Q: What does r2SCAN+rVV10 shifted to the HSE06 gap give for rhombohedral Sr2AsI (R-3m, #166)?
A: The long-wavelength refractive index is 2.34, the high-frequency relative permittivity is 5.48, the real part of the complex refractive index at 589 nm is 2.63, the double refraction at long wavelengths is 0.005, the birefringence at a wavelength of 589 nm is 0.078 and the threshold energy for direct absorption of 1 per micrometer is 2.28 eV.

Q: What does r2SCAN+rVV10 shifted to the HSE06 gap give for AgHgNpCl6 (P312)?
A: The long-wavelength refractive index is 2.09, the high-frequency relative permittivity is 4.39, the real part of the complex refractive index at 589 nm is 2.56, the double refraction at long wavelengths is 0.072, the birefringence at a wavelength of 589 nm is 0.267 and the threshold energy for direct absorption of 1 per micrometer is 1.72 eV.

Q: What does r2SCAN shifted to the HSE06 gap give for monoclinic Mg3Sc2UN6 (C2/m, #12)?
A: The long-wavelength refractive index is 2.56, the high-frequency relative permittivity is 6.57, the real part of the complex refractive index at 589 nm is 2.72, the double refraction at long wavelengths is 0.175, the birefringence at a wavelength of 589 nm is 0.201 and the threshold energy for direct absorption of 1 per micrometer is 2.91 eV.

Q: What does r2SCAN+U shifted to the HSE06 gap give for monoclinic SrFeO3 (C2/m, #12)?
A: The long-wavelength refractive index is 1.91, the high-frequency relative permittivity is 3.63, the real part of the complex refractive index at 589 nm is 1.96, the double refraction at long wavelengths is 0.095, the birefringence at a wavelength of 589 nm is 0.101 and the Abbe number V_d is 21.

Task: estimate the r2SCAN shifted to the HSE06 gap result for orthorhombic SrZn2AsN (Cmcm, #63).
Answer: long-wavelength refractive index 3.53, high-frequency relative permittivity 12.5, real part of the complex refractive index at 589 nm 3.71, double refraction at long wavelengths 0.683, birefringence at a wavelength of 589 nm 0.430 and threshold energy for direct absorption of 1 per micrometer 0.84 eV

Q: What does r2SCAN+rVV10 shifted to the HSE06 gap give for (C8H14N2)Cl2 (P-1)?
A: The long-wavelength refractive index is 1.74, the high-frequency relative permittivity is 3.04, the real part of the complex refractive index at 589 nm is 1.78, the double refraction at long wavelengths is 0.236, the birefringence at a wavelength of 589 nm is 0.265 and the Abbe number V_d is 30.

Q: What does r2SCAN+rVV10 shifted to the HSE06 gap give for monoclinic Tl3PmSm2S6 (C2/m, #12)?
A: The long-wavelength refractive index is 2.59, the high-frequency relative permittivity is 6.71, the real part of the complex refractive index at 589 nm is 2.78, the double refraction at long wavelengths is 0.043, the birefringence at a wavelength of 589 nm is 0.056 and the threshold energy for direct absorption of 1 per micrometer is 3.01 eV.

Q: What does r2SCAN+rVV10 shifted to the HSE06 gap give for monoclinic Cs2BeS2 (P21/c, #14)?
A: The long-wavelength refractive index is 1.88, the high-frequency relative permittivity is 3.55, the real part of the complex refractive index at 589 nm is 1.94, the double refraction at long wavelengths is 0.051, the birefringence at a wavelength of 589 nm is 0.060 and the Abbe number V_d is 22.

Q: What does r2SCAN+rVV10 shifted to the HSE06 gap give for rhombohedral K3Y3TeS8 (R-3m, #166)?
A: The long-wavelength refractive index is 2.43, the high-frequency relative permittivity is 5.91, the real part of the complex refractive index at 589 nm is 2.71, the double refraction at long wavelengths is 0.253, the birefringence at a wavelength of 589 nm is 0.430 and the threshold energy for direct absorption of 1 per micrometer is 2.64 eV.

Q: What does r2SCAN+rVV10 shifted to the HSE06 gap give for monoclinic Rb2NaUSe4 (P2/m, #10)?
A: The long-wavelength refractive index is 2.30, the high-frequency relative permittivity is 5.28, the real part of the complex refractive index at 589 nm is 2.56, the double refraction at long wavelengths is 0.293, the birefringence at a wavelength of 589 nm is 0.471 and the threshold energy for direct absorption of 1 per micrometer is 1.89 eV.

Task: estimate the r2SCAN+rVV10 shifted to the HSE06 gap result for triclinic NaPuSn2Br8 (P-1, #2).
Answer: long-wavelength refractive index 1.97, high-frequency relative permittivity 3.89, real part of the complex refractive index at 589 nm 2.03, double refraction at long wavelengths 0.033, birefringence at a wavelength of 589 nm 0.041 and Abbe number V_d 21

Q: What does r2SCAN+U shifted to the HSE06 gap give for tetragonal Cs2KNiF6 (I4/mmm, #139)?
A: The long-wavelength refractive index is 1.56, the high-frequency relative permittivity is 2.43, the real part of the complex refractive index at 589 nm is 1.58, the double refraction at long wavelengths is 0.037, the birefringence at a wavelength of 589 nm is 0.038 and the Abbe number V_d is 36.